Computed values

Q: What does r2SCAN+rVV10 give for Bi1 Ge1 Te3 (C2/m, #12)?
A: The computed E_g is 0.73 eV.

Q: What does r²SCAN give for the (118) facet of Al1 Os2 Re2 V3 (I4/mmm, #139)?
A: The γ_surf is 3.25 J/m².

Task: estimate the r²SCAN result for SnIr8Si13S11 (P1).
Answer: bulk modulus 143 GPa

Task: estimate the DD-r2SCANH with spin-orbit coupling result for AgCu2TaTe4 (P-42m).
Answer: computed E_g 1.80 eV

Task: estimate the r2SCAN+U+rVV10 result for trirutile copper(II) tantalate.
Answer: density 8.52 g cm⁻³ and decomposition energy (negative if stable) 29 meV atom⁻¹

Task: estimate the r²SCAN result for Al1 In1 Rh1 Zr7 (P4/mmm, #123).
Answer: computed E_g 0.00 eV

Task: estimate the r²SCAN result for Al1 Co1 Ru1 Si1 (P4mm, #99).
Answer: bulk modulus 231 GPa

Task: estimate the r²SCAN result for Hf2W3Al (P-43m).
Answer: density 14.37 g cm⁻³, crystal binding energy relative to isolated atoms 6.91 eV/atom and Fermi-level density of states 0.543 per eV per atom

Q: What does r²SCAN give for Ga3 Si10 Th8 Zn5 (Amm2, #38)?
A: The total magnetic moment per atom is 0.00 μ_B/atom.

Task: estimate the GGA-PBEsol result for the (211) facet of Ge1 Ti1 (Pnma, #62).
Answer: γ_surf 1.56 J/m²

Q: What does r2SCAN+rVV10 give for UO2(SO4) (uranyl sulfate) (C2/m, #12)?
A: The density is 5.18 g cm⁻³, the decomposition energy (negative if stable) is 40 meV atom⁻¹ and the crystal binding energy relative to isolated atoms is 5.61 eV/atom.
In experiments on UO2(SO4) (phase not stated), the density is 5.24 g/cm³.

Task: estimate the r²SCAN result for Cu1 O6 U1 V1 (P2_1/c, #14).
Answer: optical dielectric constant calculated with r2SCAN 5.06

Task: estimate the r2SCAN+rVV10 result for Sb2 Sr10 Te7 (I-4m2, #119).
Answer: heat of formation -1.80 eV/atom

Task: estimate the r²SCAN result for Mn8Ir9Au5Al4 (P4/mmm).
Answer: V/N 14.6 Å^3/atom

Q: What does HSE give for AgAlGeS4 (P1)?
A: The V/N is 23.7 Å^3/atom.

Q: What does r²SCAN give for the (103) facet of La2 O4 Zn1 (I4/mmm, #139) (remark: may be polar)?
A: The γ_surf is 1.19 J/m².